DFT results

| Formula | System | Functional | Remark | Result |
|---|---|---|---|---|
| amorphous InGaZnO₄ with a low mass density of 5.24 g cm⁻³ | 9 O atoms (those within 4 Å of the defect) at interstitial H (charge -1; as H on metal; nearest metals In at 1.7 Å, Ga at 3.1 Å, Ga at 3.5 Å, Zn at 3.7 Å and Ga at 3.7 Å) | r2SCAN meta-GGA | not checked against measurements; a learned potential made the glass; usually not the lowest form at this charge; without the cell's charged background, about 0.2 eV higher per unit of positive charge | mean initial-state chemical shift in O 1s binding energy with respect to the same sites in the defect-free host -0.14 eV |
| the aqueous cleavage of the Ge-Ge bond of GeH(GeH3)(SiH3)-GeH3 (a cluster model of SiGe) by water | 3 further explicit waters, in pure water, direct path with no adduct | ωB97M-V/SMD//B3LYP-D4 | this method missed its lab check; a lower path may exist; ωB97M-V's barriers for Ge and SiGe are far above those from measured etch rates | gas-phase electronic contribution to the activation free energy at 25 °C 270.5 kJ/mol; implicit solvation term in ΔG‡ (25 °C) -128.3 kJ/mol; ZPE correction to the activation free energy at 25 °C -5.0 kJ/mol; thermal enthalpy part of the Gibbs energy barrier at 25 °C 5.0 kJ/mol; −TΔS contribution to ΔG‡ at 25 °C 32.5 kJ/mol |
| clean (0001) surface of ruthenium | (cyclopentadienyl)trimethoxohafnium adsorbed on a full inhibitor layer of acetylacetone (enol) (bound by Hacac → C5H7O2* + ½ H2; 2.5 per nm²), 1.57 nm² cell | transition-state theory on r²SCAN+rVV10 | not checked against measurements; with estimated vibrations | Arrhenius parameter Ea of molecular desorption at 250 °C 0.79 eV; log10(A_des / s⁻¹) for molecular desorption at 250 °C 18.3; log10(k_des/s⁻¹) for molecular desorption at 150 °C 8.9; log10(k_des/s⁻¹) for molecular desorption at 250 °C 10.7; log10(k_des/s⁻¹) for molecular desorption at 350 °C 11.9 |
| amorphous-phase Ga₂O₃ | O atom (bonded to 3 Ga; 2.89 Å from the defect) at an O vacancy holding one H (charge +1; as H on metal; the missing O was bonded to 3 Ga; nearest metals Ga at 1.9 Å, Ga at 2.2 Å, Ga at 2.3 Å, Ga at 3.3 Å and Ga at 3.7 Å) | r2SCAN meta-GGA | such values missed their lab check; a learned potential made the glass | ¹⁷O C_Q 5.55 MHz; ηQ 0.78 |